## orthorhombic Cu2Al(001) (Cmcm, #63), slab thickness = 4.2 Å
WC results
work function: 4.77 eV

## tetragonal Co3Al2Si(110) (P4/mmm, #123), slab thickness = 7.9 Å
LDA results
work function: 5.00 eV

## trigonal AuPd2InSn2(10-10) (P-3m1, #164), slab thickness = 15.9 Å
r²SCAN results
remark: doubtful: the cells may differ in a second way, such as a distortion that only some of them made, so their differences needn't come from the stated change
work function: 4.67 eV

## tetragonal MgZr4Cu(101) (P4/mmm, #123), slab thickness = 12.1 Å
r2SCAN+D3(BJ)+SOC results
work function: 3.29 eV

## hexagonal Zr4SiC2P(11-20) (P-6m2, #187), slab thickness = 5.0 Å
PBEsol results
work function: 3.46 eV

## TiSe2, (001)-oriented film, approximately 8 Å thick, with Te on the outermost Se sites
HSE06 results
work function: 4.91 eV

## tetragonal Ta5W4Zn(101) (P4/mmm, #123), slab thickness = 12.7 Å
vdW-DF3-opt2 results
work function: 4.21 eV

## rhombohedral ordered Hf0.5Ti1.5CN(11-20) (R3m, #160), slab thickness = 7.7 Å
HSE12 results
work function: 3.26 eV